Calculated properties

With r²SCAN, we obtain for the lithium tantalum niobium oxide Li₄TaNb₃O₁₂ in No. 146 a thermal expansion coefficient along the a axis at room temperature of 16.0 ppm/°C, an α_b (300 K) of 16.0 ppm/°C and a coefficient of thermal expansion (CTE) in the c direction at room temperature of 4.6 ppm/°C.

Calculations on half-Heusler RhThSb with HSE06 + SOC yield an undoped Seebeck coefficient at 600 K of -126 μV K⁻¹ and an undoped Seebeck coefficient at 900 K of -107 μV K⁻¹.

With r²SCAN, we obtain for ordered Sn₀.₇₅Ge₀.₂₅O₂ in No. 71 (at a temperature of 600 K) a lattice thermal conductivity κ_L of 12 W m-1 K-1, a lattice thermal conductivity without isotope scattering of 12 W m-1 K-1, a κ_ph with boundary scattering for 100 nm grains of 8.5 W m-1 K-1, a phonon thermal diffusivity D_ph of 3.6 mm²/s, a C_V per unit volume of 3.32 MJ/(m³ K) and a heat-capacity-weighted anharmonic linewidth (% of frequency) of 2.5.

With r²SCAN, we obtain for corundum-type In2O3 in R-3c a Δa/a_0 in percent at a ΔV/V_0 of 1% of 0.25 and a percentage change in lattice constant c for a volume change of 1% of 0.49.

Calculations on the barium hafnium selenide Ba₃Hf₂Se₇ in No. 139 with r2SCAN + SOC (remark: The undoped crystal's own electrons and holes change the coefficient by 10 μV/K or more up to 10¹⁸ per cm³ at 600 K and up to 10¹⁹ at 900 K, and the second set's often at heavier doping and lower temperature too. Those values, of which some even have their sign reversed, hang on the gap, and on giving electrons and holes the same relaxation time. r2SCAN usually makes a gap too narrow. HSE06 gives these bands a gap of 0.94 eV) yield an intrinsic σ/τ along the a axis at room temperature of 3.1e-05 ×10¹⁸ per Ω m s, an intrinsic σ/τ along the a axis at 600 K of 0.035 ×10¹⁸ per Ω m s, an intrinsic σ/τ along the a axis at 900 K of 0.47 ×10¹⁸ per Ω m s, an undoped conductivity σ along lattice vector c divided by scattering time τ at room temperature of 7.2e-06 ×10¹⁸ per Ω m s, an undoped conductivity σ along lattice vector c divided by scattering time τ at 600 K of 0.0036 ×10¹⁸ per Ω m s and an undoped conductivity σ along lattice vector c divided by scattering time τ at 900 K of 0.030 ×10¹⁸ per Ω m s.

With HSE06 + SOC, we obtain for holes in AgInSeS in Cc a S (300 K, doping 1e+18 cm⁻³) of 453 μV K⁻¹, a S (300 K, doping 1e+19 cm⁻³) of 267 μV K⁻¹, a S (300 K, doping 1e+20 cm⁻³) of 132 μV K⁻¹ and a S (300 K, doping 1e+21 cm⁻³) of 60 μV K⁻¹.

With r2SCAN + SOC, we obtain for electron carriers in potassium lanthanum niobium oxide KLa₂NbO₆ in No. 12 a S (900 K, doping 1e+18 cm⁻³) of -748 μV K⁻¹, a S (900 K, doping 1e+19 cm⁻³) of -550 μV K⁻¹, a S (900 K, doping 1e+20 cm⁻³) of -352 μV K⁻¹ and a S (900 K, doping 1e+21 cm⁻³) of -156 μV K⁻¹.

Calculations on the titanium rhodium boride Ti₂Rh₆B in No. 225 with r²SCAN yield a Drude plasma energy of 4.6 eV, a Fermi velocity v_F (rms) of 0.45 ×10⁶ m/s, a N_↑(E_F) + N_↓(E_F) of 0.54 per eV per atom, a dimensionless electron–phonon coupling (EPC) strength λ of 0.31, a λ_tr of 0.33 and a phonon energy at which the cumulative transport electron-phonon coupling reaches half its total of 19 meV.

With PBEsol + SOC, we obtain for intermetallic BaBi₃ in No. 221 a phonon energy at which the cumulative resistivity at 77 K reaches 50% of its total of 3.8 meV.

With r²SCAN, we obtain for the silver chromium tin sulfide AgCrSnS₃ in No. 63 (remark: without LO-TO splitting) a maximum zone-center phonon frequency (no LO-TO splitting) of 351 cm^-1.

Calculations on anti-bixbyite Be₃N₂ with r²SCAN yield a √⟨u²⟩ per Cartesian component for Be at 298 K of 0.065 Å and a √⟨u²⟩ per Cartesian component for N at 298 K of 0.053 Å.

With r2SCAN+rVV10, we obtain for PtGeSe₄ in No. 12 (at a temperature of 600 K) a frequency below which phonons contribute 50% of κ_L of 58 cm^-1 and a frequency below which phonons contribute 90% of κ_L of 118 cm^-1.

Calculations on the calcium mercury oxide CaHgO₂ in No. 166 with r²SCAN yield a wavenumber shift per unit pressure of the highest-lying mode of 7.4 cm-1/GPa, a Grüneisen parameter of the highest-frequency mode of 0.76, a minimum mode Grüneisen parameter γ_min (ω ≥ 50 cm-1) of 0.1 and a B_0 of 69 GPa.

With r²SCAN, we obtain for TmNbO4 in C2/c (at 600 K) an intragranular κ_lat along the a axis (grain size 100 nm) of 2.6 W m-1 K-1, a lattice thermal conductivity along the b axis within a single 100 nm grain of 2.1 W m-1 K-1 and a phonon thermal conductivity in the c direction inside one 100 nm grain of 2.6 W m-1 K-1.

With HSE06 + SOC, we obtain for the calcium gallium arsenide Ca₃GaAs₃ in No. 62 an intrinsic conductivity per unit relaxation time (σ/τ) at T = 600 K of 0.00049 ×10¹⁸ per Ω m s and an intrinsic conductivity per unit relaxation time (σ/τ) at T = 900 K of 0.020 ×10¹⁸ per Ω m s.

Calculations on electron carriers in AgAlS₂O₈ in No. 12 with HSE06 + SOC yield a S (300 K, doping 1e+18 cm⁻³) of -429 μV K⁻¹, a S (300 K, doping 1e+19 cm⁻³) of -236 μV K⁻¹ and a S (300 K, doping 1e+20 cm⁻³) of -82 μV K⁻¹.

With HSE06 + SOC, we obtain for electron carriers in RhAsS in No. 29 a highest power factor normalised by the relaxation time at room temperature with a Seebeck coefficient of magnitude no less than 100 microvolts per K of 18 ×10¹⁰ W/(m K² s).

Calculations on electron carriers in hafnium sulfide HfS₂ in No. 166 with r2SCAN + SOC (remark: The undoped crystal's own electrons and holes change the coefficient by 10 μV/K or more up to 10¹⁸ per cm³ at 900 K, and the second set's often at heavier doping and lower temperature too. Those values hang on the gap, and on giving electrons and holes the same relaxation time. r2SCAN usually makes a gap too narrow. HSE06 gives these bands a gap of 1.75 eV) yield a S (300 K, doping 1e+18 cm⁻³) of -546 μV K⁻¹, a S (300 K, doping 1e+19 cm⁻³) of -349 μV K⁻¹, a S (300 K, doping 1e+20 cm⁻³) of -165 μV K⁻¹ and a S (300 K, doping 1e+21 cm⁻³) of -47 μV K⁻¹.

With HSE, we obtain for B1 TmSb an intrinsic conductivity per unit relaxation time (σ/τ) at room temperature of 120 ×10¹⁸ per Ω m s, an intrinsic conductivity per unit relaxation time (σ/τ) at T = 600 K of 120 ×10¹⁸ per Ω m s and an intrinsic conductivity per unit relaxation time (σ/τ) at T = 900 K of 120 ×10¹⁸ per Ω m s.

With r2SCAN + SOC, we obtain for electron carriers in intermetallic CoGa₃ in No. 136 (remark: The undoped crystal's own electrons and holes change the coefficient by 10 μV/K or more up to 10²¹ per cm³ at 300 K, up to 10²¹ at 600 K and up to 10²¹ at 900 K, and the second set's often at heavier doping and lower temperature too. Those values hang on the overlap, and on giving electrons and holes the same relaxation time) a S (900 K, doping 1e+18 cm⁻³) of -31 μV K⁻¹, a S (900 K, doping 1e+19 cm⁻³) of -31 μV K⁻¹, a S (900 K, doping 1e+20 cm⁻³) of -31 μV K⁻¹ and a S (900 K, doping 1e+21 cm⁻³) of -33 μV K⁻¹.

Calculations on CuAsTeO₆ in No. 163 with r²SCAN yield a phonon band centre of 371 cm^-1, a T_D derived from the average phonon frequency of 711 K, a largest phonon band gap of 22 cm^-1, a vibrational energy at 0 K of 68.9 meV/atom and a specific heat at constant volume at 298 K of 0.463 J/g·K.

With r2SCAN+U, we obtain for NiLa₂Ba₂Te₂O₁₂ in No. 148 an ω_max of 727 cm^-1, a highest Γ-point LO phonon wavenumber of 726 cm^-1, a phonon band centre of 324 cm^-1, a T_D derived from the average phonon frequency of 622 K, a largest phonon band gap of 42 cm^-1 and a vibrational energy at 0 K of 60.3 meV/atom.

Calculations on ZrGeTeSe₃ in No. 36 (at a temperature of 600 K) with r2SCAN+rVV10 yield a cutoff frequency for 50% of the phonon heat transport in 100 nm grains of 46 cm^-1 and a cutoff frequency for 90% of the phonon heat transport in 100 nm grains of 96 cm^-1.

With r2SCAN+rVV10, we obtain for ZrSnSeS3 in Pmn21 (at 300 K) an intragranular κ_lat along the a axis (grain size 100 nm) of 3.5 W m-1 K-1, a lattice thermal conductivity along the b axis within a single 100 nm grain of 2.0 W m-1 K-1 and a phonon thermal conductivity in the c direction inside one 100 nm grain of 0.56 W m-1 K-1.